Simulation summary

initially bare monoclinic HfO2(-111), then modified (added HCl: 3.1 per nm²), recoil ejection of Cl from the surface, kick along the outward normal to the Cl atom, which has 1 Cl-Hf bond to the surface and is outermost, 1.31 nm² cell at 0 K
functional: r2SCAN molecular dynamics
remark: not checked against measurements
estimated outward translational energy of the desorbed Cl atom after a recoil of 6.347 eV: 0.39 eV
estimated outward translational energy of the desorbed Cl atom after a recoil of 8.183 eV: 2.21 eV

initially bare W(110), then modified (added Cl: 10.6 per nm²), recoil ejection of Cl from the surface, kick along the outward normal to the Cl atom, which has 1 Cl-W bond to the surface and is outermost, 0.85 nm² cell at 0 K
functional: r2SCAN molecular dynamics
remark: not checked against measurements
estimated outward translational energy of the desorbed Cl atom after a recoil of 5.353 eV: 1.71 eV

Cl-modified TiN(100) (8.4 Cl nm⁻² added to the bare surface), recoil ejection of Cl from the surface, outermost Cl coordinated to 1 Ti of the surface, kicked straight out along the normal, lateral cell area 0.71 nm², 0 K
functional: r2SCAN molecular dynamics
remark: not checked against measurements
estimated outward translational energy of the desorbed Cl atom after a recoil of 3.678 eV: 0.04 eV
estimated outward translational energy of the desorbed Cl atom after a recoil of 3.88 eV: 0.25 eV
estimated outward translational energy of the desorbed Cl atom after a recoil of 5.308 eV: 1.62 eV